1. Sr₂HfPbO₆ (Fm3̄m): DFT-HSE06 calculated band gap 4.3 eV
2. NaLi₂Sc₃N₃Cl₃ (Cm), ε_biax = -1.2% in the (010) plane: r²SCAN+rVV10 calculated band gap 3.9 eV
3. Ga3PAs2 (Pmm2), +3% biaxial strain in the (100) plane: DFT-PBEsol calculated band gap 0.2 eV
4. Mg₄SnO₅ (R3̄m), in the Mg₄ZnO₅ lattice: DFT-PBE calculated band gap 0.5 eV
5. Sn₄S₇Se (P3m1), ε_biax = -1.2% in the (0001) plane: HSE06@PBE calculated band gap 1.3 eV
6. TiSn₂O₆ (C2): DFT-HSE06 calculated band gap 4.4 eV
7. GaAlN₂ (P3m1), biaxially strained by +3% in the (0001) plane, cell otherwise fixed: B3LYP calculated band gap 4.1 eV
8. elpasolite Cs₂NaScF₆ (Fm3̄m): DFT-PBE calculated band gap 7.0 eV